Relaxed structures from a DFT study of interstitial H in amorphous In-Sb oxide (In:Sb = 5:1)

They can include metastable forms and reference structures, such as a clean host or a free molecule. Learned potentials proposed many of the starting structures, and made any amorphous part.

A periodic cell (HIn50O100Sb10, charge +1), relaxed in r2SCAN:
161
Lattice="12.7472 0 0 0 12.7472 0 0 0 12.7472" pbc="T T T"
In 6.487 3.847 0.012
O 1.121 10.223 0.044
Sb 0.103 5.413 0.186
In 3.014 2.971 0.344
O 9.582 7.22 0.346
O 3.458 7.705 0.285
O 0.995 3.611 0.519
O 5.901 11.61 0.646
O 2.951 0.051 0.789
O 5.546 1.98 1.033
In 7.642 7.564 1.008
O 8.59 4.011 1.11
O 1.287 6.585 1.246
In 1.92 8.803 1.336
In 1.015 12.082 1.348
O 7.884 0.445 1.469
O 11.52 5.354 1.636
In 9.241 2.078 1.652
In 4.365 5.925 1.727
O 11.657 8.774 1.718
O 5.758 7.371 1.838
O 4.057 9.833 1.766
O 11.561 12.108 1.937
O 11.505 2.299 2.111
O 7.496 9.294 2.087
In 4.392 11.901 2.118
O 5.942 4.409 2.163
In 7.888 11.251 2.153
O 3.482 3.108 2.343
In 10.615 7.113 2.513
O 1.072 10.481 2.736
Sb 5.294 2.592 2.947
O 8.545 6.662 2.894
O 0.877 0.593 3.132
In 7.909 4.656 3.146
In 5.679 9.107 3.1
O 0.951 4.321 3.249
In 11.45 10.279 3.153
O 7.227 2.548 3.445
In 1.147 6.377 3.375
O 2.217 8.263 3.414
O 9.486 11.084 3.372
O 4.524 0.817 3.474
Sb 11.64 0.782 3.453
O 9.659 1.133 3.51
In 11.736 4 3.464
O 3.388 5.836 3.505
O 6.103 11.229 3.467
O 3.419 11.217 4.04
O 9.79 4.279 4.098
O 11.965 6.558 4.075
In 2.688 3.893 4.242
O 10.161 8.602 4.215
Sb 1.902 9.958 4.46
In 2.43 0.47 4.568
O 4.715 3.297 4.715
O 11.501 12.04 4.73
O 11.856 2.135 4.854
In 8.448 7.431 4.939
O 5.195 8.23 4.877
O 0.001 9.555 4.922
In 8.201 1.41 4.987
O 7.386 5.506 5.132
In 5.312 12.055 5.213
In 3.563 7.054 5.263
O 7.648 9.328 5.265
In 9.259 10.604 5.341
O 2.07 2.314 5.392
O 1.891 5.705 5.493
In 11.519 7.94 5.692
O 1.6 11.526 5.726
O 6.406 0.96 5.89
O 2.598 8.862 5.922
In 9.977 4.519 6.159
O 12.129 4.509 6.239
O 3.795 0.369 6.285
O 8.747 12.399 6.301
O 9.953 6.673 6.395
In 12.434 11.259 6.426
O 9.085 2.575 6.529
In 4.822 2.238 6.618
In 0.331 2.467 6.585
In 6.114 8.97 6.624
O 4.793 5.962 6.749
O 10.666 9.831 6.748
Sb 6.739 5.491 6.978
O 5.818 11.008 6.98
Sb 0.833 5.536 7.14
O 7.415 7.337 7.093
O 0.183 7.354 7.089
O 6.313 3.633 7.208
In 10.145 0.877 7.397
O 0.88 0.702 7.649
O 1.639 3.856 7.64
O 8.505 4.953 7.802
O 2.5 6.698 7.897
In 1.73 8.705 7.872
In 2.586 12.368 7.853
O 11.492 2.319 8.112
O 4.738 8.394 8.107
O 11.353 12.061 8.054
In 7.222 12.195 8.112
O 0.147 10.098 8.227
In 7.875 2.876 8.438
O 2.801 10.4 8.423
O 3.703 2.556 8.472
In 9.26 6.949 8.521
O 6.194 1.389 8.7
Sb 4.291 6.532 8.652
O 8.624 0.861 8.789
Sb 10.978 10.138 8.799
O 12.689 5.31 8.905
O 6.132 5.843 8.935
O 10.93 8.184 8.901
O 9.187 10.655 9.14
In 4.624 10.297 9.298
O 3.95 12.704 9.427
In 12.603 0.67 9.525
O 6.544 10.805 9.577
In 1.956 3.633 9.724
In 11.241 3.859 9.694
O 3.546 5.091 9.795
Sb 4.719 1.742 9.885
In 12.325 7.034 9.988
O 8.26 8.089 9.953
O 1.396 8.167 9.994
O 9.249 3.207 10.057
O 10.268 5.801 10.103
O 1.408 12.128 10.213
H 4.978 4.14 10.342
O 0.179 2.617 10.411
O 10.881 0.122 10.511
O 4.565 7.404 10.463
O 5.59 3.421 10.634
In 6.668 7.089 10.67
O 11.709 10.016 10.728
In 1.151 10.115 10.678
In 9.127 1.24 10.833
In 8.092 10.188 10.89
O 3.034 2.211 11.101
O 3.694 10.394 11.228
O 1.258 5.37 11.308
O 5.122 0.663 11.487
In 3.05 6.349 11.537
O 7.903 12.322 11.5
In 3.077 12.461 11.467
O 7.497 2.138 12.015
O 11.404 4.257 12
In 9.518 5.303 12.111
O 7.328 5.726 12.143
O 12.106 7.08 12.051
O 6.722 8.784 12.054
In 10.965 12.095 12.448
O 0.142 0.35 12.512
In 10.956 8.805 12.494
In 4.815 9.337 12.64
O 9.628 10.427 12.551
Sb 6.659 0.513 12.68
O 10.226 1.407 12.69
In 12.199 2.297 12.67
O 4.13 4.795 12.73

A periodic cell (HIn50O100Sb10, charge +1), relaxed in HSE06:
161
Lattice="12.7472 0 0 0 12.7472 0 0 0 12.7472" pbc="T T T"
O 3.991 4.929 0.006
In 6.65 3.795 0.078
O 1.068 10.201 0.051
Sb 0.059 5.45 0.182
O 3.395 7.796 0.238
In 2.941 3.139 0.312
O 9.565 7.272 0.326
O 0.92 3.653 0.52
O 5.896 11.637 0.675
O 2.934 12.673 0.78
In 7.656 7.596 1.023
O 5.675 1.977 1.082
O 8.555 3.925 1.214
O 1.206 6.643 1.24
In 1.914 8.827 1.345
In 0.989 12.079 1.34
O 7.94 0.398 1.432
O 11.493 5.373 1.632
In 9.268 2.028 1.663
O 11.599 8.792 1.729
In 4.405 5.912 1.755
O 5.738 7.405 1.758
O 4.086 9.83 1.789
O 11.537 12.113 1.956
O 11.494 2.281 2.109
O 7.455 9.32 2.079
In 4.379 11.895 2.126
O 5.941 4.399 2.174
In 7.861 11.265 2.227
O 3.496 3.083 2.295
In 10.616 7.117 2.533
O 1.071 10.481 2.733
Sb 5.292 2.581 2.947
O 8.543 6.649 2.883
O 0.863 0.577 3.128
In 5.661 9.104 3.103
O 0.941 4.34 3.234
In 7.925 4.625 3.181
In 11.43 10.287 3.162
In 11.734 3.983 3.433
In 1.151 6.386 3.358
O 2.206 8.273 3.408
O 9.469 11.054 3.412
O 4.535 0.811 3.475
Sb 11.64 0.777 3.46
O 9.66 1.132 3.536
O 7.179 2.538 3.549
O 3.381 5.835 3.497
O 6.088 11.227 3.499
O 3.392 11.229 4.044
O 9.816 4.3 4.117
O 11.986 6.571 4.069
In 2.669 3.873 4.204
O 10.164 8.574 4.225
Sb 1.891 9.958 4.452
In 2.395 0.457 4.579
O 4.667 3.263 4.705
O 11.521 12.039 4.723
O 11.879 2.142 4.83
In 8.462 7.409 4.935
O 5.184 8.211 4.862
O 12.746 9.547 4.905
In 8.2 1.393 5.031
O 7.373 5.52 5.126
In 5.276 12.083 5.207
In 3.555 7.039 5.269
O 7.662 9.292 5.274
O 2.027 2.307 5.351
In 9.248 10.58 5.375
O 1.899 5.689 5.486
In 11.533 7.921 5.688
O 1.585 11.515 5.723
O 2.59 8.859 5.903
O 6.419 0.915 6.029
In 9.996 4.505 6.166
O 3.778 0.399 6.292
O 12.132 4.505 6.277
O 8.775 12.398 6.275
O 9.957 6.664 6.385
In 12.426 11.22 6.406
O 9.114 2.554 6.54
In 4.81 2.263 6.636
In 0.33 2.451 6.589
In 6.11 8.959 6.599
O 10.679 9.814 6.741
O 4.806 5.957 6.751
O 5.795 10.991 6.916
Sb 6.743 5.487 6.971
Sb 0.85 5.527 7.128
O 0.209 7.337 7.073
O 7.404 7.325 7.094
O 6.34 3.626 7.162
In 10.146 0.825 7.442
O 1.648 3.849 7.619
O 0.945 0.739 7.716
O 8.503 4.951 7.772
O 2.527 6.706 7.873
In 1.76 8.709 7.863
In 2.62 12.37 7.884
In 7.082 12.29 8.036
O 11.503 2.281 8.093
O 4.759 8.367 8.096
O 11.395 12.028 8.051
O 0.17 10.065 8.191
In 7.895 2.866 8.402
O 2.852 10.404 8.421
O 3.757 2.635 8.5
In 9.262 6.956 8.483
Sb 4.302 6.514 8.649
O 8.581 0.811 8.756
O 6.205 1.47 8.814
Sb 11.02 10.098 8.789
O 0.001 5.297 8.911
O 6.125 5.814 8.928
O 10.957 8.152 8.868
O 9.251 10.593 9.15
In 4.654 10.197 9.317
O 3.934 0.052 9.466
In 12.638 0.657 9.548
O 6.555 10.807 9.488
In 1.948 3.658 9.698
In 11.255 3.832 9.657
O 3.499 5.14 9.811
Sb 4.704 1.819 9.953
O 9.282 3.147 9.979
O 10.288 5.771 10.006
In 12.352 7.028 9.96
O 8.264 8.03 9.951
O 1.422 8.167 9.995
O 1.426 12.1 10.269
O 0.174 2.63 10.406
O 4.592 7.395 10.445
O 10.895 0.139 10.498
H 4.944 4.19 10.522
In 6.674 7.052 10.679
O 11.746 9.962 10.685
In 1.145 10.099 10.704
In 9.11 1.205 10.791
O 5.548 3.465 10.785
In 8.091 10.189 10.834
O 3.019 2.311 11.115
O 3.771 10.377 11.232
O 1.22 5.422 11.335
O 5.101 0.719 11.542
In 2.994 6.44 11.516
O 7.873 12.295 11.477
In 3.139 12.411 11.472
O 7.518 2.09 11.975
O 11.366 4.294 11.991
In 9.577 5.456 11.992
O 12.012 7.067 12.007
O 6.732 8.778 12.028
O 7.405 5.682 12.12
In 10.944 12.132 12.449
O 0.1 0.373 12.539
In 10.975 8.841 12.496
O 9.67 10.449 12.486
In 12.165 2.32 12.648
Sb 6.674 0.496 12.681
O 10.213 1.421 12.661
In 4.844 9.315 12.676

A periodic cell (HIn50O100Sb10, charge -1), relaxed in r2SCAN:
161
Lattice="12.7472 0 0 0 12.7472 0 0 0 12.7472" pbc="T T T"
O 0.615 10.287 0.038
O 3.653 5.22 0.078
In 3.092 3.22 0.228
Sb 0.074 5.425 0.186
O 1.025 3.662 0.465
O 9.534 7.357 0.477
O 5.965 11.358 0.5
O 2.949 12.716 0.722
O 8.652 4.021 1.06
In 7.504 7.579 1.064
O 8.146 0.083 1.329
O 1.182 6.607 1.272
In 1.515 8.831 1.331
O 5.607 1.185 1.439
In 1.047 12.136 1.371
In 9.156 1.98 1.558
O 11.419 5.353 1.582
O 5.45 7.498 1.586
O 3.975 9.994 1.723
O 11.802 8.75 1.813
In 4.491 5.74 1.851
O 11.597 12.096 1.95
In 4.512 12.017 2.001
O 11.504 2.324 2.103
O 5.962 4.253 2.192
O 3.568 3.042 2.255
In 7.899 11.055 2.267
O 7.345 9.137 2.37
In 10.559 7.108 2.521
O 1.197 10.541 2.754
O 8.427 6.587 2.876
Sb 5.307 2.403 2.974
O 0.869 0.655 3.129
In 7.908 4.565 3.113
In 5.344 9.186 3.134
O 0.948 4.292 3.184
In 11.507 10.298 3.218
O 7.297 2.444 3.336
O 2.167 8.205 3.329
Sb 11.629 0.809 3.427
In 1.158 6.342 3.402
O 6.113 11.317 3.41
O 9.656 1.095 3.462
In 11.715 4.029 3.472
O 9.536 11.008 3.455
O 4.204 0.683 3.573
O 3.409 5.766 3.57
O 9.765 4.261 4.098
O 11.941 6.471 4.054
In 2.69 3.823 4.169
O 10.109 8.487 4.167
O 3.778 10.567 4.272
Sb 1.977 9.837 4.454
In 2.353 0.536 4.632
O 4.704 3.187 4.685
O 11.541 12.076 4.732
O 11.823 2.154 4.831
O 5.29 7.999 4.846
In 8.344 7.413 4.901
O 0.015 9.524 4.887
In 8.223 1.385 4.969
O 7.407 5.429 5.181
In 5.23 11.952 5.22
O 2.004 2.372 5.424
In 3.584 6.925 5.354
O 7.665 9.323 5.372
In 9.237 10.615 5.428
O 6.309 0.961 5.501
O 1.851 5.623 5.497
O 1.67 11.485 5.549
In 11.475 7.905 5.662
O 2.514 8.665 5.92
In 9.898 4.513 6.164
O 12.073 4.484 6.214
O 3.748 0.341 6.321
O 9.897 6.659 6.4
In 12.521 11.334 6.408
O 8.675 12.402 6.362
O 9.069 2.552 6.528
In 4.908 2.134 6.611
In 0.252 2.468 6.578
In 6.054 8.919 6.608
O 10.683 9.808 6.703
O 4.755 5.835 6.813
Sb 6.726 5.447 7.02
O 0.158 7.341 7.033
O 5.827 10.959 6.996
Sb 0.772 5.515 7.134
O 7.361 7.298 7.117
O 6.351 3.577 7.185
O 0.821 0.582 7.493
In 10.057 0.898 7.47
O 1.543 3.828 7.68
O 8.487 4.93 7.882
O 2.451 6.644 7.904
In 1.694 8.672 7.868
In 2.597 12.397 7.94
O 11.294 12.051 8.003
O 4.656 8.318 8.062
O 0.15 10.112 8.129
O 11.493 2.267 8.158
In 7.268 12.051 8.206
O 6.076 1.15 8.342
O 2.82 10.388 8.303
O 3.784 2.585 8.487
In 9.25 6.926 8.547
In 7.763 2.906 8.641
Sb 4.246 6.468 8.702
Sb 10.978 10.135 8.741
O 12.496 5.362 8.813
O 8.545 0.886 8.873
O 10.919 8.178 8.864
O 6.099 5.826 8.98
O 9.149 10.623 9.076
In 4.571 10.209 9.298
O 3.978 0 9.466
In 12.587 0.689 9.462
O 6.495 10.662 9.612
In 2.094 3.541 9.676
Sb 4.921 1.737 9.819
In 11.265 3.869 9.759
O 3.424 5.163 9.895
In 12.275 7.025 10.028
O 8.239 8.072 9.972
O 1.353 8.193 9.988
O 9.313 3.164 10.139
O 1.417 12.164 10.108
O 6.267 3.092 10.249
O 10.237 5.828 10.193
O 0.263 2.615 10.376
O 10.924 0.069 10.492
O 4.528 7.462 10.462
O 11.715 10.038 10.62
In 6.617 7.107 10.694
In 1.192 10.15 10.74
In 9.196 1.196 10.878
In 8.106 10.11 10.889
O 3.172 2.23 11.078
O 1.056 5.504 11.232
O 3.556 10.491 11.166
O 7.92 12.261 11.337
In 3.08 12.613 11.414
O 5.259 0.687 11.49
In 2.805 6.613 11.489
O 11.411 4.235 12.005
O 7.377 5.764 12.136
O 11.994 7.115 12.095
O 6.666 8.78 12.084
In 9.605 5.422 12.253
O 7.698 1.966 12.38
In 6.705 3.792 12.421
In 11.095 12.056 12.436
O 0.229 0.396 12.5
O 9.682 10.43 12.547
In 11.056 8.897 12.57
In 4.694 9.384 12.633
Sb 6.754 0.284 12.696
O 10.332 1.351 12.691
In 12.243 2.311 12.707
H 5.078 3.181 12.672
O 2.918 8.254 12.674

A periodic cell (HIn50O100Sb10, charge -1), relaxed in HSE06:
161
Lattice="12.7472 0 0 0 12.7472 0 0 0 12.7472" pbc="T T T"
In 12.206 2.33 0.003
O 3.638 5.21 0.124
O 0.745 10.226 0.075
In 3.059 3.235 0.232
Sb 0.07 5.469 0.201
O 0.998 3.691 0.454
O 9.501 7.329 0.463
O 5.87 11.381 0.469
O 2.917 12.652 0.706
O 8.63 3.996 1.078
In 7.523 7.589 1.075
O 8.098 0.064 1.342
O 1.156 6.69 1.261
In 1.815 8.897 1.345
O 5.591 1.182 1.436
In 1.004 12.106 1.357
In 9.116 1.962 1.567
O 11.44 5.38 1.601
O 5.521 7.434 1.657
O 3.969 9.947 1.702
O 11.616 8.799 1.846
In 4.518 5.709 1.877
In 4.472 12.004 2.005
O 11.564 12.093 1.969
O 11.499 2.321 2.109
O 3.564 3.027 2.241
O 5.947 4.243 2.298
O 7.314 9.203 2.277
In 7.9 11.096 2.373
In 10.537 7.115 2.553
O 1.214 10.528 2.757
O 8.432 6.594 2.899
Sb 5.3 2.4 2.97
O 0.855 0.634 3.107
In 7.915 4.557 3.116
In 5.358 9.166 3.113
O 0.935 4.323 3.183
In 11.475 10.319 3.243
Sb 11.629 0.81 3.425
O 7.276 2.412 3.363
In 1.142 6.367 3.367
O 2.187 8.213 3.367
O 6.067 11.297 3.404
O 9.654 1.1 3.462
In 11.713 4.021 3.457
O 4.198 0.678 3.56
O 3.388 5.761 3.563
O 9.512 11.012 3.559
O 9.777 4.283 4.108
O 11.95 6.507 4.058
In 2.671 3.826 4.157
O 10.084 8.467 4.24
O 3.731 10.609 4.242
Sb 1.957 9.857 4.468
In 2.341 0.539 4.607
O 4.665 3.136 4.682
O 11.562 12.098 4.732
O 11.832 2.166 4.807
O 5.223 8.033 4.835
In 8.364 7.376 4.947
O 0.001 9.54 4.886
In 8.23 1.363 4.987
O 7.409 5.415 5.184
In 5.193 11.948 5.207
In 3.545 6.937 5.339
O 7.64 9.291 5.344
O 1.951 2.365 5.372
O 6.33 0.908 5.537
O 1.832 5.64 5.494
In 9.211 10.56 5.51
O 1.644 11.506 5.552
In 11.489 7.895 5.674
O 2.493 8.689 5.926
In 9.902 4.491 6.172
O 12.065 4.487 6.248
O 3.735 0.356 6.305
O 9.919 6.639 6.442
In 12.502 11.322 6.403
O 8.68 12.376 6.402
O 9.088 2.521 6.531
In 4.927 2.119 6.603
In 0.24 2.466 6.575
In 6.037 8.898 6.58
O 10.691 9.79 6.739
O 4.76 5.854 6.791
Sb 6.722 5.44 7.009
O 0.158 7.333 7.049
O 5.813 10.939 6.955
Sb 0.774 5.515 7.132
O 7.348 7.282 7.083
O 6.356 3.573 7.17
O 0.85 0.619 7.548
In 10.048 0.875 7.536
O 1.551 3.83 7.644
O 8.476 4.922 7.863
O 2.463 6.658 7.893
In 1.699 8.682 7.875
In 2.605 12.396 7.921
O 11.317 12.042 8.008
O 4.673 8.312 8.059
O 0.16 10.11 8.11
O 11.49 2.262 8.152
In 7.209 12.087 8.15
O 6.04 1.152 8.339
O 2.841 10.402 8.288
O 3.807 2.613 8.482
In 7.77 2.917 8.626
In 9.293 6.911 8.551
Sb 4.249 6.461 8.677
O 12.558 5.351 8.838
Sb 11.018 10.131 8.765
O 8.496 0.886 8.879
O 6.09 5.808 8.945
O 10.947 8.184 8.933
O 9.206 10.616 9.098
In 4.59 10.179 9.263
O 3.943 0.051 9.465
In 12.616 0.699 9.484
In 2.12 3.518 9.624
O 6.507 10.68 9.562
Sb 4.91 1.754 9.817
In 11.287 3.857 9.757
O 3.4 5.168 9.865
O 8.224 8.059 9.912
In 12.324 7.014 10.041
O 1.359 8.226 9.984
O 9.327 3.145 10.112
O 6.279 3.078 10.226
O 10.253 5.793 10.155
O 1.421 12.159 10.167
O 0.295 2.634 10.351
O 4.559 7.414 10.425
O 10.916 0.148 10.478
O 11.757 10.098 10.63
In 6.636 7.085 10.663
In 8.115 10.111 10.841
In 1.188 10.157 10.761
In 9.16 1.201 10.878
O 3.207 2.277 11.086
O 3.615 10.481 11.131
O 1.059 5.585 11.275
O 7.905 12.246 11.368
In 3.125 12.581 11.412
O 5.262 0.703 11.472
In 2.863 6.577 11.492
O 11.414 4.255 12.016
O 7.42 5.721 12.052
O 11.918 7.103 12.082
O 6.692 8.76 12.053
In 9.619 5.443 12.212
In 6.743 3.774 12.342
O 7.684 1.937 12.376
In 11.043 12.083 12.403
O 0.156 0.401 12.531
O 9.707 10.43 12.474
In 11.043 8.888 12.6
In 4.772 9.443 12.591
Sb 6.726 0.273 12.7
O 10.294 1.358 12.703
H 5.126 3.279 12.722
O 3.094 8.195 12.664

A periodic cell (HIn50O100Sb10, charge +1), relaxed in r2SCAN:
161
Lattice="12.7472 0 0 0 12.7472 0 0 0 12.7472" pbc="T T T"
O 10.218 1.324 0.032
O 1.189 10.214 0.072
Sb 0.147 5.406 0.225
O 3.497 7.683 0.233
O 9.539 7.127 0.3
In 3.041 2.713 0.396
O 1.053 3.561 0.493
O 5.728 11.543 0.543
O 2.896 0.211 0.702
O 5.372 1.88 0.986
In 7.608 7.48 1.002
O 8.753 4.047 1.151
O 1.352 6.556 1.284
In 1.968 8.745 1.334
In 0.986 12.043 1.329
O 7.726 0.321 1.549
In 9.073 2.022 1.619
O 11.602 5.362 1.694
O 11.561 8.77 1.731
O 3.981 9.813 1.709
In 4.393 5.724 1.792
O 5.742 7.228 1.884
O 11.54 12.058 1.946
O 7.409 9.232 2.042
O 11.554 2.282 2.11
O 6.019 4.316 2.09
In 4.324 11.884 2.089
In 7.857 11.156 2.238
O 3.536 3.233 2.345
In 10.624 7.074 2.557
O 1.03 10.45 2.741
Sb 5.322 2.549 2.914
O 8.548 6.667 2.898
In 5.571 9.017 3.028
O 0.889 0.564 3.1
In 7.969 4.636 3.103
In 11.402 10.262 3.192
O 7.289 2.506 3.345
O 0.977 4.292 3.296
O 4.421 0.812 3.393
Sb 11.648 0.77 3.424
O 9.673 1.108 3.445
In 1.158 6.345 3.404
O 2.208 8.251 3.439
O 6.005 11.136 3.411
In 11.754 3.951 3.455
O 9.435 11.075 3.473
O 3.401 5.821 3.566
O 3.381 11.187 4.029
O 9.838 4.339 4.109
O 11.998 6.581 4.122
O 10.16 8.578 4.249
In 2.723 3.877 4.295
In 2.433 0.486 4.54
Sb 1.851 9.954 4.465
O 4.781 3.252 4.69
O 11.478 12.048 4.725
O 11.877 2.123 4.837
In 8.454 7.425 4.941
O 5.145 8.252 4.875
In 8.282 1.393 4.953
O 12.71 9.574 4.971
O 7.419 5.466 5.125
In 5.274 11.903 5.202
In 3.527 7.066 5.306
O 7.651 9.334 5.271
O 2.051 2.303 5.417
O 6.417 0.851 5.524
O 1.887 5.674 5.549
In 9.224 10.643 5.452
In 11.521 7.932 5.728
O 1.569 11.555 5.717
O 2.533 8.865 5.94
O 3.822 0.344 6.238
In 9.973 4.49 6.185
O 12.136 4.5 6.342
O 9.136 2.561 6.449
O 9.954 6.653 6.432
In 12.393 11.345 6.449
In 5.052 2.095 6.502
O 8.686 12.409 6.479
In 0.305 2.478 6.605
In 6.121 8.942 6.602
O 4.794 5.924 6.736
O 10.632 9.849 6.797
Sb 6.755 5.461 6.957
O 5.806 10.969 7.031
O 7.419 7.311 7.055
O 6.365 3.598 7.211
Sb 0.859 5.517 7.213
O 0.121 7.314 7.189
O 0.806 0.69 7.638
In 10.016 0.994 7.566
O 1.637 3.818 7.753
In 2.54 12.368 7.755
O 8.498 4.928 7.876
O 2.505 6.745 7.874
In 1.653 8.741 7.88
O 4.755 8.371 8.086
O 11.262 12.129 8.064
O 11.452 2.38 8.206
O 0.096 10.178 8.238
In 7.255 12.175 8.211
O 3.859 2.7 8.288
O 2.799 10.428 8.35
O 5.997 1.208 8.405
H 3.824 3.663 8.43
In 9.262 6.966 8.514
Sb 4.291 6.517 8.632
Sb 10.926 10.216 8.827
In 7.632 3.088 8.856
O 6.14 5.829 8.906
O 8.473 1.111 8.951
O 0.042 5.287 9.04
O 10.874 8.27 8.982
In 4.616 10.262 9.202
O 9.117 10.744 9.171
O 3.755 0.156 9.382
In 12.573 0.671 9.549
In 11.203 3.88 9.748
O 3.505 5.046 9.684
O 6.476 10.85 9.668
Sb 4.764 1.783 9.824
In 1.734 3.793 9.926
O 8.208 8.121 9.895
In 12.272 7.061 10.004
O 1.306 8.222 9.952
O 10.311 5.841 10.08
O 1.346 12.111 10.226
O 6.012 3.186 10.365
O 9.207 3.37 10.399
O 4.57 7.366 10.433
O 10.813 0.175 10.505
O 0.105 2.579 10.505
In 6.675 7.062 10.65
In 1.095 10.119 10.721
O 11.646 10.123 10.786
In 8.045 10.172 10.924
In 9.103 1.297 10.97
O 3.126 2.364 10.998
O 3.66 10.407 11.132
O 5.141 0.636 11.389
O 1.344 5.4 11.38
In 3.068 12.461 11.388
O 7.874 12.338 11.532
In 3.22 6.214 11.575
O 11.458 4.282 12.035
O 6.688 8.738 12.049
In 9.473 5.157 12.106
O 7.288 5.668 12.102
O 12.165 7.098 12.088
O 7.555 2.113 12.342
In 10.947 12.021 12.4
O 0.091 0.305 12.505
In 10.87 8.733 12.51
In 6.328 3.82 12.557
In 4.778 9.373 12.56
O 9.562 10.378 12.556
Sb 6.577 0.446 12.705
In 12.181 2.271 12.737
O 4.231 4.651 12.704

A periodic cell (HIn50O100Sb10, charge +1), relaxed in HSE06:
161
Lattice="12.7472 0 0 0 12.7472 0 0 0 12.7472" pbc="T T T"
O 10.202 1.353 0.015
O 1.153 10.134 0.087
Sb 0.117 5.448 0.212
O 9.519 7.125 0.227
In 3.009 2.991 0.347
O 3.548 7.658 0.266
O 0.996 3.616 0.519
O 5.734 11.564 0.568
O 2.885 12.709 0.725
O 5.436 1.898 1.001
In 7.664 7.539 1.009
O 8.689 4.014 1.133
O 1.297 6.605 1.278
In 0.96 12.001 1.335
In 2.016 8.74 1.351
O 7.759 0.32 1.511
In 9.081 2.011 1.624
O 11.591 5.383 1.688
O 11.46 8.787 1.741
O 4.033 9.77 1.747
In 4.451 5.808 1.802
O 5.825 7.258 1.901
O 7.407 9.299 2
O 11.506 12.05 1.975
O 11.542 2.265 2.105
O 5.999 4.323 2.116
In 4.31 11.856 2.099
O 3.52 3.177 2.324
In 7.849 11.206 2.3
In 10.649 7.072 2.602
O 1.02 10.424 2.747
Sb 5.311 2.538 2.908
O 8.576 6.663 2.889
O 0.868 0.534 3.102
In 7.973 4.633 3.099
In 5.628 9.029 3.062
In 11.369 10.261 3.218
O 0.971 4.31 3.295
O 4.445 0.798 3.395
Sb 11.644 0.763 3.429
O 7.265 2.509 3.365
In 11.761 3.927 3.427
In 1.165 6.349 3.389
O 6.006 11.143 3.439
O 9.669 1.116 3.454
O 3.398 5.822 3.537
O 2.204 8.253 3.451
O 9.411 11.066 3.534
O 3.356 11.195 4.029
O 9.858 4.354 4.092
O 12.034 6.603 4.134
In 2.713 3.866 4.269
O 10.171 8.553 4.268
In 2.413 0.482 4.534
Sb 1.837 9.957 4.467
O 4.747 3.227 4.676
O 11.482 12.061 4.731
O 11.9 2.129 4.814
In 8.48 7.395 4.948
O 5.131 8.242 4.868
In 8.279 1.413 4.966
O 12.704 9.582 4.972
O 7.425 5.456 5.12
O 7.659 9.289 5.245
In 5.261 11.954 5.189
In 3.516 7.065 5.296
O 2.022 2.299 5.388
O 1.911 5.656 5.549
In 9.181 10.638 5.5
O 6.427 0.871 5.578
In 11.532 7.93 5.74
O 1.561 11.554 5.719
O 2.522 8.869 5.931
O 3.809 0.367 6.239
In 9.996 4.474 6.168
O 9.205 2.541 6.422
O 12.148 4.491 6.372
O 9.963 6.629 6.421
In 12.386 11.343 6.441
In 5.042 2.115 6.524
O 8.673 12.409 6.505
In 0.307 2.462 6.615
In 6.125 8.938 6.57
O 4.813 5.922 6.725
O 10.625 9.854 6.783
Sb 6.763 5.453 6.947
O 7.415 7.296 7.036
O 5.834 10.964 6.951
O 6.388 3.591 7.21
Sb 0.878 5.511 7.205
O 0.151 7.299 7.169
In 10.003 0.979 7.607
O 0.837 0.695 7.683
O 1.634 3.817 7.754
In 2.569 12.364 7.759
O 8.493 4.92 7.86
O 2.53 6.758 7.851
In 1.668 8.754 7.875
O 4.78 8.354 8.059
O 11.27 12.115 8.066
O 11.454 2.361 8.215
O 0.093 10.159 8.196
In 7.176 12.213 8.165
O 3.888 2.763 8.317
O 5.91 1.183 8.437
O 2.847 10.435 8.359
H 3.849 3.719 8.482
In 9.256 6.945 8.497
Sb 4.308 6.514 8.607
Sb 10.935 10.187 8.8
O 8.42 1.138 8.937
In 7.607 3.124 8.903
O 6.14 5.824 8.888
O 10.878 8.241 8.901
O 0.078 5.295 9.045
O 9.15 10.715 9.162
In 4.629 10.138 9.251
O 3.611 0.277 9.453
In 12.598 0.648 9.575
O 6.481 10.824 9.597
In 11.212 3.866 9.737
O 3.495 5.09 9.674
Sb 4.722 1.817 9.864
In 1.72 3.829 9.915
O 8.202 8.091 9.868
O 1.296 8.22 9.93
O 10.323 5.817 10.037
In 12.251 7.069 9.964
O 1.316 12.051 10.321
O 5.999 3.188 10.379
O 9.218 3.362 10.392
O 4.59 7.379 10.399
O 10.818 0.19 10.513
O 0.112 2.582 10.511
In 6.686 7.043 10.648
O 11.631 10.042 10.727
In 1.032 10.074 10.757
In 9.086 1.282 10.949
In 8.053 10.18 10.877
O 3.135 2.504 11.037
O 3.741 10.353 11.162
O 5.106 0.652 11.411
O 1.379 5.4 11.422
In 3.092 12.368 11.422
O 7.841 12.329 11.509
In 3.232 6.261 11.552
O 11.449 4.303 12.034
O 12.145 7.101 12.046
O 6.714 8.73 12.028
In 9.465 5.157 12.067
O 7.3 5.629 12.058
O 7.544 2.086 12.29
In 10.911 12.061 12.426
In 10.858 8.732 12.509
O 9.592 10.393 12.495
O 0.047 0.309 12.559
In 6.389 3.807 12.618
In 4.842 9.364 12.618
Sb 6.57 0.445 12.698
In 12.171 2.284 12.733
O 4.265 4.742 12.727
